Compound & Symmetry & Theory & Atomic volume [Å³/atom] \\
\hline
SrPbWO6 & P312 & PBEsol & 15 \\
BaScAgSe3 & Cmcm & r2SCAN+D3(BJ) & 25 \\
MgNb2Ir3 & P4/mmm & HSE06 & 15 \\
CaCdSi & Cmcm & PET-MAD-S 1.6 (machine-learned potential) & 24 \\